Q: What does SCAN+rVV10 give for TiNBr [R-3m] (on the lattice of ZrNBr)?
A: The calculated smallest direct gap is 1.459 eV.

Task: estimate the DSH result for ordered Sc0.625Ga0.375N [C222].
Answer: calculated smallest direct gap 2.390 eV

Task: estimate the GW (G₀W₀@HSE06) result for MgGaF5 [C2/c] ((100) biaxial strain, ε_∥ = -3.6%, ε_⊥ = 0).
Answer: calculated smallest direct gap 10.95 eV

Q: What does OFR2 give for Ag2O3 [Fdd2] ([010]–[001] shear strain: +2.25%)?
A: The calculated smallest direct gap is 0.760 eV.

Task: estimate the GW (G₀W₀@r2SCAN) result for ordered W0.25Mo0.75Se2 [P-6m2] (biaxially strained by -2% in the (0001) plane).
Answer: calculated smallest direct gap 2.180 eV

Task: estimate the rVV10 result for CBr2OS [P2_1/c].
Answer: calculated smallest direct gap 2.224 eV

Q: What does revPBE0 give for ordered MgS0.125Se0.875 [P3m1] ((0001) biaxial strain, ε_∥ = -4.5%, ε_⊥ = 0)?
A: The calculated smallest direct gap is 4.781 eV.

Task: estimate the HSE06 result for ordered MgTe0.375Se0.625 [Cm].
Answer: calculated smallest direct gap 2.612 eV and hole mass (harmonic mean over directions) 0.476 m_e